Calculated properties

amorphous In-Ga-Zn oxide (In:Ga:Zn = 1:1:2), O atom (bonded to 1 In, 1 Ga and 2 Zn; 3.13 Å from the defect) at an O vacancy (charge 0; the missing O was bonded to 1 Ga and 2 Zn; nearest metals Ga at 1.5 Å, Zn at 1.6 Å, Zn at 2.0 Å, Zn at 3.5 Å and Zn at 3.6 Å) by DFT-r2SCAN (remark: not checked against measurements; a learned potential made the glass; with the core hole its sign may differ) => initial-state contribution to the O 1s binding energy shift from the average over O atoms in the defect-free film -0.14 eV, ΔE_B(O 1s, initial state) with respect to the same site in the defect-free cell -0.09 eV
amorphous InGaZnO4 (cooled at 3 K/ps), O atom (bonded to 1 In, 2 Ga and 1 Zn; 3.82 Å from the defect) at interstitial H (charge +1; as a hydroxyl; nearest metals Zn at 2.4 Å, Zn at 2.5 Å, In at 2.6 Å, In at 2.8 Å and Ga at 3.3 Å) by DFT-r2SCAN (remark: not checked against measurements; a learned potential made the glass; without the cell's charged background, about 0.2 eV higher per unit of positive charge; with the core hole its sign may differ) => initial-state contribution to the O 1s binding energy shift from the average over O atoms in the defect-free film 0.02 eV, ΔE_B(O 1s, initial state) with respect to the same site in the defect-free cell 0.09 eV
amorphous In-Ga-Zn-O (In:Ga:Zn = 10:1:1), O atom (bonded to 4 In; 2.75 Å from the defect) at an O vacancy holding two H (charge +2; as one H on metal and a hydroxyl; the missing O was bonded to 4 In; nearest metals In at 2.1 Å, In at 2.2 Å, In at 2.3 Å, In at 2.3 Å and In at 3.4 Å) by DFT-r2SCAN (remark: not checked against measurements; a learned potential made the glass; without the cell's charged background, about 0.2 eV higher per unit of positive charge; with the core hole its sign may differ) => initial-state contribution to the O 1s binding energy shift from the average over O atoms in the defect-free film 0.34 eV, ΔE_B(O 1s, initial state) with respect to the same site in the defect-free cell 0.34 eV
amorphous In-Ga-Zn-O (In:Ga:Zn = 3:1:1), O atom (bonded to 3 Ga; 2.86 Å from the defect) at an O vacancy holding one H (charge -1; as H on metal; the missing O was bonded to 2 In and 2 Zn; nearest metals Zn at 2.0 Å, In at 2.3 Å, In at 2.4 Å, Ga at 2.5 Å and Zn at 2.6 Å) by DFT-r2SCAN (remark: not checked against measurements; a learned potential made the glass; it may ionize in a larger cell; metals trap two of the electrons, and in HSE06 such forms are almost never as stable as charge +1; without the cell's charged background, about 0.2 eV higher per unit of positive charge; with the core hole its sign may differ) => initial-state contribution to the O 1s binding energy shift from the average over O atoms in the defect-free film 0.53 eV, ΔE_B(O 1s, initial state) with respect to the same site in the defect-free cell -0.20 eV
amorphous In-Zn oxide (In:Zn = 1:1), O atom (bonded to 2 In and 2 Zn; to 2 In and 3 Zn without the defect; 2.92 Å from the defect) at an O vacancy (charge +2; the missing O was bonded to 1 In and 3 Zn; nearest metals Zn at 2.0 Å, Zn at 2.2 Å, Zn at 2.5 Å, In at 2.6 Å and Zn at 3.4 Å) by DFT-r2SCAN (remark: not checked against measurements; a learned potential made the glass; without the cell's charged background, about 0.2 eV higher per unit of positive charge; with the core hole its sign may differ) => initial-state contribution to the O 1s binding energy shift from the average over O atoms in the defect-free film 0.18 eV, ΔE_B(O 1s, initial state) with respect to the same site in the defect-free cell 0.08 eV